Computed values

Q: What does r²SCAN+rVV10 give for a gain peak (mostly the symmetric C-H stretch of CH3 bonded to O) in the infrared difference spectrum (after less before, reacting groups only, field normal to the surface, 20 cm-1 line width) of the step Si-H* + Hf(MeCp)2Me(OMe) → Si-Hf(MeCp)2(OMe)* + CH4 on H-passivated Si(100)-2×1 surface made up of H–Si–Si–H dimers (1.2 nm² cell) (remark: not checked against measurements; the product may have lower forms)?
A: The IR intensity gain per cell, expressed as a single line of equal peak height is 11 km/mol.

Task: estimate the r²SCAN+rVV10 result for a gain peak (mostly the C-C stretch of CH bonded to two C and Hf; the lower in wavenumber of 2 such) in the infrared difference spectrum (after less before, reacting groups only, field normal to the surface, 20 cm-1 line width) of the step O-H* + HfCp2Cl2 → O-Hf(C5H5)2Cl* + HCl on (101)-oriented alpha-cristobalite SiO₂ with 4.9 Q3 Si-OH surface sites per nm² (1.6 nm² cell) (remark: not checked against measurements; the product may have lower forms).
Answer: IR intensity gain per cell, expressed as a single line of equal peak height 2.2 km/mol